## 4H-SiC (P63mc), P on Si's site next to a vacancy of C, on the hexagonal site of Si and the quasi-cubic site of C, net spin 0 μB at charge +3 and 1 μB at charge +2, in a metastable form at charge +2
HISS results
remark: the pair isn't bound at some charges; this method missed its lab check
transition level above valence band (+3/+2): 0.97 eV
transition level below conduction band (+3/+2): 2.71 eV

## rutile GeO2 (P42/mnm), Ga on Ge's site next to Si on Ge's site, charge 0, spin 1/2, about Cs symmetry, nucleus: O with 1 Si at 1.84 Å, 1 Ge at 2.05 Å and 1 Ga at 2.08 Å, with the most spin
r2SCAN on HSE06 geometries results
quadrupole coupling eQVzz/h of ¹⁷O: -4.12 MHz
net spin on the atom (in its Voronoi cell): 0.490 electrons

## H interstitial in an amorphous In-Ga mixed oxide (In:Ga = 1:2 by moles of metal), mean over samples, Fermi level at the conduction band minimum, against ½H2
HSE06 (relaxed in HSE06) results
remark: a learned potential made the glass; the activation energy is too high, to judge by measurements
lowest formation energy plus long-range migration barrier (charge +1): 0.52 eV

## α-cristobalite SiO2 (101) with silanol number αOH = 4.9 nm⁻² (single silanols), N atom (in C6H17N3Zr; bonded to 2 C and Zr; one of 2 alike) of the adsorbed product of the step O-Zr(NMe2)3* + O → O-Zr(NMe2)2(NMeCH2)* + OH (earlier: Zr(NMe2)4 binds at O-H and loses NMe2 as HNMe2), coverage 0.61 per nm²
HSE06 ΔSCF on r2SCAN+rVV10 geometries results
remark: not checked against measurements; the product may have lower forms
core-level N 1s binding-energy shift (relative to N bonded to 2 C and Zr in gaseous Zr(NMe2)4): -0.14 eV

## isolated Os⁰–Hg⁰ atom pair, lowest electronic state found, relative to the separate atoms
scalar-relativistic CCSD(T) results
remark: not checked against measurements; lacks spin-orbit coupling, which matters here
interaction energy (1.2 Å apart): 139.9 eV
interaction energy (1.3 Å apart): 91.77 eV
interaction energy (1.4 Å apart): 60.83 eV
interaction energy (1.5 Å apart): 40.67 eV
interaction energy (1.6 Å apart): 27.58 eV
interaction energy (1.8 Å apart): 12.15 eV

## zeta-niobium pentoxide, substitutional Er impurity at the Nb site (Er(Nb))
DD-RSH-CAM results
remark: 4f levels left out
transition level above valence band (0/-2): 2.16 eV
transition level below conduction band (0/-2): 2.66 eV

## B diffusion along the Σ7 (21-30)[0001] symmetric tilt grain boundary in hcp Ru
r2SCAN results
remark: this method missed its lab check
activation energy including any defect formation (along [0001]): 1.12 eV
activation energy including any defect formation (along [4-510]): 2.27 eV
activation energy in the easiest direction minus the bulk's: -0.63 eV
activation energy in the easiest direction minus the bulk's, plus the segregation energy: -2.59 eV

## B on C's site with added H near the interface of SiO2 on 4H-SiC(11-20), 2.2 Å into the 4H-SiC from interface 1
HSE06 results
remark: one site in one model; one charge is only metastable; the passivant doesn't stay bonded at the defect; this method missed its lab check
transition level above valence band of 4H-SiC (-1/-2): 3.38 eV

## gaseous BF(NH3), name: amminefluoroboron
binary-encounter-Bethe (BEB) theory on G0W0 levels//ωB97X-D3(BJ) results
remark: not checked against measurements
electron-impact ionization rate coefficient (Maxwellian electrons, kT = 2 eV): 1.7e-16 m³/s
electron-impact ionization rate coefficient (Maxwellian electrons, kT = 3 eV): 1.3e-15 m³/s
electron-impact ionization rate coefficient (Maxwellian electrons, kT = 5 eV): 8e-15 m³/s
electron-impact ionization rate coefficient (Maxwellian electrons, kT = 10 eV): 4.2e-14 m³/s

## amorphous Ga-Zn-O with Ga:Zn = 2:1, O atom (neighbours Ga at 1.84 Å (which has 4 O), Ga at 1.84 Å (4 O), Zn at 2.05 Å (4 O); 2.13 Å from the defect) at an O vacancy (charge +2; the missing O was bonded to 1 Ga and 2 Zn; nearest metals Ga at 1.9 Å, Zn at 2.9 Å, Ga at 2.9 Å, Zn at 3.0 Å and Zn at 3.1 Å)
LAK with a full core hole on r2SCAN geometries results
remark: such values missed their lab check; a learned potential made the glass
shift of the onset of the O K-edge absorption (relative to the same atom without the defect): -0.52 eV
shift of the centroid of the O K-edge absorption (relative to the same atom without the defect): -0.06 eV

## amorphous In-Ga oxide (In:Ga = 3:1), In atom (neighbours O at 2.06, 2.16, 2.23 and 2.27 Å; H at 1.87 Å; nearest metal In at 3.13 Å; 1.87 Å from the defect) at an O vacancy with one H 2.3 Å away (charge -1; as H on metal; the missing O was bonded to 3 In; the metals nearest to the vacant site are In at 1.3 Å, In at 2.0 Å, In at 2.5 Å, In at 3.7 Å and In at 3.8 Å)
r2SCAN results
remark: such values missed their lab check, which had only other elements; a learned potential made the glass; the structure isn't a minimum in HSE06; it may ionize in a larger cell; metals trap two of the electrons, and in HSE06 such forms are almost never as stable as charge +1; the sign means little, as η is near 1
quadrupole coupling C_Q of ¹¹⁵In: 283 MHz
field-gradient asymmetry η: 0.90

## ordered Mg0.75Cd0.25Te (P-43m), substitutional Hf impurity at the Mg site (Hf(Mg)), an ordered alloy, with the pure elements as reservoirs
rev-vdW-DF2 with HSE06 band edges results
remark: not checked against measurements
formation energy with Fermi level in mid gap: 1.93 eV
most stable charge with Fermi level in mid gap: 2 e

## InP (F-43m), cleavage on the (100) plane, cut between atomic planes 1.48 Å apart, with P outermost on one side and In on the other
r2SCAN results
remark: not checked against measurements; may depend on the slab's thickness
rigid work of separation (both faces together, unrelaxed): 3.59 J/m²
rigid work of separation per broken bond: 1.96 eV

## amorphous Ga-Zn oxide (Ga:Zn = 1:2), Zn atom (neighbours O at 1.89, 1.92, 2.01 and 2.04 Å; nearest metal Zn at 3.01 Å; 2.33 Å from the defect) at interstitial H (charge +1; as a hydroxyl; nearest metals Zn at 2.3 Å, Zn at 2.4 Å, Ga at 2.5 Å, Zn at 2.5 Å and Zn at 2.5 Å)
LAK ΔSCF on r2SCAN geometries results
remark: not checked against measurements; a learned potential made the glass; without the cell's charged background, about 0.2 eV higher per unit of positive charge
core-level Zn 2p binding-energy shift (relative to its element's mean in the defect-free film): 0.27 eV

## hydroxylated m-HfO2(-111) slab with 2.3 singly coordinated and 2.3 bridge-bonded OH groups per nm² of surface, C atom (in C12H30N4W; bonded to 3 H and C; 4.7 Å above the adsorbate-free surface's top heavy atom; one of 3 alike) of reacted W(NtBu)2(NMe2)2 (turned into C12H31N4OW (with OH from the slab, on Hf and O)), coverage 0.57 per nm²
r2SCAN ΔSCF on r2SCAN+rVV10 geometries results
remark: not checked against measurements; other products may be lower
core-level C 1s binding-energy shift (relative to C bonded to 3 H and C in gaseous W(NtBu)2(NMe2)2): 0.21 eV
initial-state part of the C 1s shift (relative to C bonded to 3 H and C in gaseous W(NtBu)2(NMe2)2): 0.96 eV
final-state (screening) part of the C 1s shift (relative to C bonded to 3 H and C in gaseous W(NtBu)2(NMe2)2): -0.75 eV

## vacuum-separated ZrO2 (010) slab containing 6 cation planes and constructed from the non-centrosymmetric orthorhombic structure (space group Pca2_1), polar axis c, 2×1 cell, bare, doped with 1 Si for Zr per 54 Å² cell, dopants in the outermost cation layer
one-shot HSE06 on r2SCAN+rVV10 orbitals and geometries results
remark: the same calculation in r2SCAN+rVV10 missed its lab check
segregation energy from the film's middle (negative if favorable): -1.208 eV per Si

## monoclinic ZrO2 (P21/c), N on O's site next to interstitial F, charge -1, spin 1/2, on the O site with 3 Zr at a mean 2.09 Å, about C1 symmetry, nucleus: Zr with 6 O at 2.07 to 2.35 Å, 1 N at 2.13 Å and 1 F at 2.54 Å, 2.13 Å from the atom with the most spin
HSE06 results
remark: this charge is never the stable one; the isotropic part is numerically unsure by about 3 MHz; the isotropic part lacks core polarization
principal ⁹¹Zr hyperfine value (smallest in size): -0.82 MHz
principal ⁹¹Zr hyperfine value (middle in size): -1.85 MHz
principal ⁹¹Zr hyperfine value (largest in size): -7.44 MHz

## hexagonal boron nitride, B-Al pair (B(N)–Al(B)), at the measured lattice, charge +2
r2SCAN results
remark: such values missed their lab check, which had only other elements
initial-state B 1s binding-energy shift from the perfect crystal (one atom 3.1 Å from the defect's centre): 2.19 eV
initial-state B 1s binding-energy shift from the perfect crystal (one atom 3.5 Å from the defect's centre): 2.16 eV
initial-state B 1s binding-energy shift from the perfect crystal (one atom 3.6 Å from the defect's centre): 2.15 eV

## dissociation of adsorbed SiClCH3 into adsorbed CH3 and SiCl on the Si-terminated Mo5Si3(110) surface
RPBE//rev-vdW-DF2 results
activation barrier from the adsorbed reactant: 1.66 eV

## Si (silicon) (Fd-3m), Hf dopant on the Si lattice site at the positive (interstitial) Frank partial, Burgers vector 1/3⟨111⟩, line along ⟨110⟩, fault plane (111), core structure: 5/7 ring, with every atom fourfold, one defect per 15.4 Å of line
r2SCAN results
remark: this method missed its lab check
binding energy to the dislocation (positive if they attract, charge 0): 2.15 eV

## pristine (10-10)-oriented slab of wurtzite-phase ZnO, surface Zn atom (bonded to 3 O, and to O of the adsorbate; level with the adsorbate-free surface's top heavy atom; one of 4 alike) beside the adsorbed product of the step Ti(OiPr)4 → Ti(OiPr)3* + OiPr*, coverage 0.75 per nm²
PBEsol ΔSCF on r2SCAN+rVV10 geometries results
remark: its lab check passed, but had no case like this; its calibration, in a metal, may not carry over; the product may have lower forms
core-level Zn 2p3/2 binding energy (from the vacuum level of the adsorbate-free surface, calibrated to one measured line): 1026.19 eV

## the reaction Al(C2H5)(acac)* → Al(C2H5)* + acac* on Al/Cu-terminated θ-CuAl2(101), acac: acetylacetonate
harmonic transition-state theory on optB88-vdW//rev-vdW-DF2 results
remark: the same calculation in rev-vdW-DF2 missed its lab check on barriers
log10 of the forward rate constant in s⁻¹ (200 °C): -0.2
log10 of the forward rate constant in s⁻¹ (300 °C): 2.5
log10 of the forward rate constant in s⁻¹ (400 °C): 4.4
log10 of the backward rate constant in s⁻¹ (300 °C, per site at unit coverages): 8.1

## melt-quenched amorphous InGaZnO4 (quench rate 3 K/ps), Ga atom (bonded to 4 O; 2.89 Å from the defect) at an O vacancy with one H 2.3 Å away (charge -1; as H on metal; the missing O was bonded to 2 In and 1 Ga; the metals nearest to the vacant site are Ga at 1.4 Å, In at 1.8 Å, In at 2.2 Å, Ga at 3.3 Å and Zn at 3.5 Å)
LAK on r2SCAN geometries results
remark: such values missed their lab check; a learned potential made the glass; metals trap two of the electrons, and in HSE06 such forms are almost never as stable as charge +1
quadrupole coupling C_Q of ⁷¹Ga: 12.1 MHz

## a shorted capacitor of wurtzite Al0.67Sc0.33N (0001) on Mo(110) and under Ti-ended TiN(111), 8 cation planes thick, ordered alloy with zigzag chains of the rarer cation, bcc Mo and rock-salt TiN strained to fit the film, abrupt single-domain model, polarized away from the top interface, at the interface that the polarization points toward
r2SCAN+rVV10 results
remark: not checked against measurements; the top electrode is strained by up to 5.6%
distance from the film's outermost cations to the electrode's first plane: 2.59 Å
buckling of the electrode's first plane: 0.44 Å
Bader charge of the nearer half of the electrode: -3.27 e/nm²
mean Bader charge of the film's outermost N: -2.21 e
greatest height of the film's N beyond its outermost cations: -0.32 Å

## LaF3(0001), ligand transfer F* + BF2Cl → Cl* + BF3, which hands Cl to a top La atom (originally bonded to 9 F), 1.33 nm² cell
RPBE//r2SCAN+rVV10 results
remark: r2SCAN+rVV10 missed its lab check on barriers; a higher saddle may lie on the way; a lower path may exist; a more strongly bound state lies off this path
overall barrier (largest rise from any state to a later one, desorption included): 0.14 eV

## orthorhombic (Pca2_1) Hf0.5Zr0.5O2(001) ferroelectric capacitor with Ti-terminated TiN(111) electrodes at zero bias, 8 cation planes thick, ordered alloy, rock-salt TiN strained to fit the film, abrupt single-domain model, polarization counted from cubic fluorite, with Hf in place of all the outermost cations at its top interface, polarized away from the top interface
PBEsol on r2SCAN+rVV10 geometries results
remark: not checked against measurements; the film became distorted at an interface
out-of-plane electric field in the film (negative if it opposes the polarization): -2.1 MV/cm

## amorphous In-Ga-O with In:Ga = 1:1, O atom (bonded to 3 Ga; 3.03 Å from the defect) at an O vacancy (charge 0; the missing O was bonded to 3 Ga; nearest metals Ga at 1.5 Å, Ga at 1.6 Å, Ga at 2.4 Å, In at 3.4 Å and Ga at 3.4 Å)
LAK on r2SCAN geometries results
remark: such values missed their lab check; a learned potential made the glass
quadrupole coupling C_Q of ¹⁷O: 4.93 MHz

## AlN (aluminum nitride), substitutional Pd impurity at the Al site (Pd(Al)), net spin 1 μB at charge -2 and 0 μB at charge -3
DD-r2SCAN results
remark: such values missed their lab check
emission width at 0 K (electron capture at charge -2): 0.41 eV

## nitrogen on the oxygen site with added fluorine near the interface of a-SiO2 on a-InGaZnO4, 3.0 Å into the amorphous InGaZnO4 from interface 1
HSE06 results
remark: one site in one model; includes a wider rearrangement of the stack; an unsure charge correction; its depth differs with its charge; not checked against measurements
binding energy (positive if bound) relative to a free F atom (Fermi level at mid-gap of amorphous InGaZnO4): 3.05 eV

## amorphous phase of In-Ga-Zn-O with 4:1:1 cation stoichiometry, In atom (bonded to 5 O; 3.37 Å from the defect) at an O vacancy with one H 4.1 Å away (charge -1; as H on metal; the missing O was bonded to 3 In and 1 Ga; the metals nearest to the vacant site are In at 1.6 Å, In at 1.7 Å, In at 2.5 Å, In at 3.3 Å and In at 3.4 Å)
HSE06 on r2SCAN geometries results
remark: such values missed their lab check, which had only other elements; a learned potential made the glass; it may ionize in a larger cell; metals trap two of the electrons, and in HSE06 such forms are almost never as stable as charge +1
quadrupole coupling C_Q of ¹¹⁵In: 187 MHz

## Al(N(CH3)2)3 adsorbed on Al/Ni-terminated NiAl(110) precovered with 12.2 Al per nm², 1.64 nm² cell
rev-vdW-DF2 results
shortest bond from adsorbate Al to surface Al: 2.57 Å
shortest bond from adsorbate N to surface Al: 1.99 Å
longest Al-N bond length within the adsorbate: 2.00 Å
longest C-N bond length within the adsorbate: 1.50 Å

## bare TiN(100) surface, Cl atom (bonded to Ti of the surface) of the adsorbed product of the step TiCl4 → TiCl3* + Cl*, coverage 0.86 per nm²
r2SCAN ΔSCF on r2SCAN+rVV10 geometries results
remark: its lab check passed, but had no case like this; not fully relaxed in its magnetic state; the product may have lower forms
core-level Cl 2p3/2 binding energy (from the Fermi level, calibrated to one measured line): 197.95 eV